Calculated properties

Ti-Pt-Pd compound Ti2Pt2Pd in P4/mbm, (100) surface plane, 7.3-Å-thick slab | HSE | computed electronic band gap: 0.00 eV
Rb-Na-Bi compound RbNa2Bi in Fm-3m, (110) surface plane, 16.9-Å-thick slab | HISS | computed electronic band gap: 0.50 eV
magnesium cadmium mercury sulfide (MgCdHg3S5) in R3m | r²SCAN | computed electronic band gap: 0.53 eV
barium calcium magnesium germanide (Ba4Ca3MgGe4) in Pm | HSE | computed electronic band gap: 0.60 eV